Simulation summary

At the PET-OMAD-S (machine-learned potential) level, V_S⁰ (next to 4 Hg) in Hg₃Zn₃S₂Se₄ in P3m1 (48-atom cell, from the pure elements) shows a formation energy of 1.13 eV.